Calculated properties

Within transition-state theory on optB88-vdW//r2SCAN+rVV10 (no better than guessing on published processes), the initial uptake of HfCl4 with no inhibitor on Si0.5Ge0.5(100)-(2×1), with one H on each dimer atom versus amorphous SiO2 with 4.1 OH per nm² (precursor at 10 Pa) (remark: r2SCAN+rVV10 missed its lab check on sticking probabilities; first steps on ideal surfaces, not a film's selectivity; one patch of a glass that a learned potential made; the limits are for a further step that takes 1 s or no time; the slab has a lower form; this approach missed its lab check on selectivity) is found to have a lower limit of [log10 R_uptake(H-terminated SiGe) − log10 R_uptake(SiO2)] at 150 °C of -14.0, a lower limit of [log10 R_uptake(H-terminated SiGe) − log10 R_uptake(SiO2)] at 250 °C of -11.9, a lower limit of [log10 R_uptake(H-terminated SiGe) − log10 R_uptake(SiO2)] at 350 °C of -10.5, an upper bound of the log10 uptake rate on hydrogen-terminated SiGe relative to SiO2 at 150 °C of -11.0, an upper bound of the log10 uptake rate on hydrogen-terminated SiGe relative to SiO2 at 250 °C of -9.7 and an upper bound of the log10 uptake rate on hydrogen-terminated SiGe relative to SiO2 at 350 °C of -8.7.